{"compound": "a Si dangling bond (backed by three C) near the interface of SiO2 on the polar faces of 4H-SiC", "system": "0.8 Å into the 4H-SiC from interface 1, the Si face, (0001), of 4H-SiC against SiO2, total charge 0, reaction: Si• + HCl → Si-Cl + H", "method": "LC-ωPBE", "remark": "one path at one site in one model; the released atom ends up bonded, not free; an end point may not be fully relaxed; not checked against measurements", "transition-state energy relative to the isolated neutral dangling bond and gas-phase HCl [eV]": 2.41, "energy of the final state with respect to the neutral dangling bond plus free HCl [eV]": -0.46, "E(separated products) − E(separated reactants) [eV]": 1.55}